{"formula": "Mn₄Co₃Ni (1 0 0)", "sg": "I4/mmm", "case": "slab thickness = 10.0 Å", "xc": "HSE12", "remark": "doubtful: it includes the strain energy of another functional's geometry", "surface energy [J/m²]": 0.96}
{"formula": "Na3Ca2BiO6", "sg": "Fddd", "case": "(001) surface, 5.0 Å film", "xc": "LDA", "remark": "doubtful: it includes the strain energy of another functional's geometry", "surface energy [J/m²]": 1.21}
{"formula": "Fe₂C (0 1 0)", "sg": "Pbcm", "case": "slab thickness = 9.7 Å", "xc": "r2SCAN", "surface energy [J/m²]": 2.81}
{"formula": "YAuSi (112̄0)", "sg": "P6₃mc", "case": "slab thickness = 4.3 Å", "xc": "HISS+SOC", "remark": "doubtful: it includes the strain energy of another functional's geometry", "surface energy [J/m²]": 1.46}
{"formula": "YbNiAl (101̄0)", "sg": "P6̄2m", "case": "slab thickness = 11.4 Å", "xc": "PBEsol", "surface energy [J/m²]": 1.45}
{"formula": "TiNi₄ (1 1 0)", "sg": "I4/m", "case": "slab thickness = 4.0 Å", "xc": "HSE06", "remark": "doubtful: it includes the strain energy of another functional's geometry", "surface energy [J/m²]": 2.45}
{"formula": "Pd2Ga2Al", "sg": "P-3m1", "case": "(11-20) surface, 8.4 Å film", "xc": "PBEsol", "surface energy [J/m²]": 1.30}
{"formula": "GaNbO₄ (1 1 0)", "sg": "I4₁md", "case": "slab thickness = 7.0 Å", "xc": "vdW-DF3-opt2", "remark": "doubtful: it includes the strain energy of another functional's geometry", "surface energy [J/m²]": 1.07}
{"formula": "Ru₂CoAl₃ (1 0 1)", "sg": "P4/mmm", "case": "slab thickness = 8.4 Å", "xc": "PBEsol", "surface energy [J/m²]": 2.83}
{"formula": "Sc₃Ru₃BP₂ (101̄0)", "sg": "P6̄2m", "case": "slab thickness = 16.9 Å", "xc": "PBEsol", "surface energy [J/m²]": 2.28}
{"formula": "EuAgSeF (1 0 0)", "sg": "P4/nmm", "case": "slab thickness = 10.2 Å", "xc": "r2SCAN", "remark": "doubtful: it includes the strain energy of another functional's geometry", "surface energy [J/m²]": 0.80}
{"formula": "AgAl (0 0 1)", "sg": "Pmmn", "case": "slab thickness = 9.4 Å", "xc": "PET-OMat-S (machine-learned potential)", "surface energy [J/m²]": 1.12}
{"formula": "LaCu₂InO₄ (112̄0)", "sg": "P3̄m1", "case": "slab thickness = 9.0 Å", "xc": "BLYP+D3", "remark": "doubtful: it includes the strain energy of another functional's geometry", "surface energy [J/m²]": 0.95}
{"formula": "V₁₁Co (0 0 1)", "sg": "Immm", "case": "slab thickness = 6.1 Å", "xc": "MEAM (force field)", "surface energy [J/m²]": 2.58}
{"formula": "Sr₃Bi₂ (0001)", "sg": "R3̄c", "case": "slab thickness = 10.8 Å", "xc": "r2SCAN", "surface energy [J/m²]": 0.46}
{"formula": "LiNbIrAl", "sg": "F-43m", "case": "(110) surface, 8.6 Å film", "xc": "PBEsol", "surface energy [J/m²]": 2.37}
{"formula": "ScAu₂AgGa₂ (112̄0)", "sg": "P3̄m1", "case": "slab thickness = 8.9 Å", "xc": "SOGGA", "remark": "doubtful: it includes the strain energy of another functional's geometry", "surface energy [J/m²]": 1.29}
{"formula": "HfPtAl (101̄0)", "sg": "P6̄2m", "case": "slab thickness = 6.1 Å", "xc": "MACE-MPA-0 (machine-learned potential)", "surface energy [J/m²]": 1.91}
{"formula": "La₃Pt₂CuIn₃ (101̄0)", "sg": "P6̄2m", "case": "slab thickness = 13.3 Å", "xc": "HSE06", "remark": "doubtful: it includes the strain energy of another functional's geometry", "surface energy [J/m²]": 1.17}
{"formula": "Mg₃Ga (1 1 1)", "sg": "Pm3̄m", "case": "slab thickness = 10.0 Å", "xc": "HSE06", "remark": "doubtful: it includes the strain energy of another functional's geometry", "surface energy [J/m²]": 0.57}
{"formula": "Ru3RhAl4", "sg": "I4/mmm", "case": "(100) surface, 10.5 Å film", "xc": "r2SCAN", "surface energy [J/m²]": 2.46}
{"formula": "FeIr2", "sg": "C2/m", "case": "(001) surface, 12.1 Å film", "xc": "HSE12s", "remark": "not the ground state; doubtful: it includes the strain energy of another functional's geometry", "surface energy [J/m²]": 2.84}
{"formula": "MnFe₅Ni₄ (1 1 0)", "sg": "P4mm", "case": "slab thickness = 6.9 Å", "xc": "PBEsol", "surface energy [J/m²]": 2.76}
{"formula": "CuGa₂AsSe₂ (1 1 0)", "sg": "Cmc2₁", "case": "slab thickness = 11.9 Å", "xc": "SG4", "remark": "doubtful: it includes the strain energy of another functional's geometry", "surface energy [J/m²]": 0.32}